formula; space group; method; remark; mixing energy relative to Zr2TaSe6 and Hf2TaSe6 in the R-3 structure [meV per atom]
rhombohedral HfZrTaSe6; R3; LDA; doubtful: it includes the strain energy of another functional's geometry; 0.029